non-SCC DFTB+LJ (tight binding) gives C18H12F4 (space group P-1) (+1% uniaxial strain along [010]) (remark: doubtful) a hole mass (harmonic mean over directions) of 3.256 m_e. rev-vdW-DF2 predicts that tetragonal cadmium metaborate (space group I4/m, tetragonal) (-3.6% uniaxial strain along [001]) has a hole mass (harmonic mean over directions) of 1.565 m_e. mTASK predicts that rhombohedral LaInTeSe (space group R3m, rhombohedral) has a hole mass (harmonic mean over directions) of 0.238 m_e. r2SCAN predicts that tetragonal Rb2TeCl4Br2 (space group I4/mmm, tetragonal) has a hole mass (harmonic mean over directions) of 1.322 m_e. LDA gives rhombohedral Na2AgTlF6 (space group R3, rhombohedral) (-3% biaxial strain in the (11-20) plane, other dimensions held) (remark: doubtful) a hole mass (harmonic mean over directions) of 7.779 m_e. LDA gives BaHOBr (space group P63mc) (on the lattice of SrHOBr) a hole mass (harmonic mean over directions) of 2.482 m_e. GLLB-SC gives rhombohedral B2PAs (space group R3m, rhombohedral) (+2.4% biaxial strain in the (10-10) plane, other dimensions held) a hole mass (harmonic mean over directions) of 0.263 m_e. r2SCAN predicts that monoclinic cesium uranyl bromide (space group C2/m, monoclinic) (remark: doubtful) has a hole mass (harmonic mean over directions) of 2.356 m_e. PBEsol predicts that orthorhombic AgScSe2 (space group Ama2, orthorhombic) has a hole mass (harmonic mean over directions) of 0.607 m_e. MVS gives tetragonal strontium peroxide (space group I4/mmm, tetragonal) (at 6 GPa) (remark: doubtful) a hole mass (harmonic mean over directions) of 2.265 m_e. TASK predicts that monoclinic H2CdF4 (space group C2/m, monoclinic) (at 5 GPa) has a hole mass (harmonic mean over directions) of 2.842 m_e. vdW-DF-cx gives monoclinic C26H16Te2 (space group P2/c, monoclinic) a hole mass (harmonic mean over directions) of 2.319 m_e. GLLB-SC gives rock-salt quicklime (space group Fm-3m, cubic) (-3.6% biaxial strain in the (110) plane, other dimensions held) a hole mass (harmonic mean over directions) of 1.080 m_e. r2SCAN predicts that Na2CdBr4 (space group Cmmm) (remark: doubtful) has a hole mass (harmonic mean over directions) of 1.959 m_e. LDA gives CsScS2 (space group R-3m) a hole mass (harmonic mean over directions) of 0.488 m_e. HLE16 gives orthorhombic ordered Ga0.8Al0.2As0.6Sb0.4 (space group Imm2, orthorhombic) a hole mass (harmonic mean over directions) of 0.085 m_e.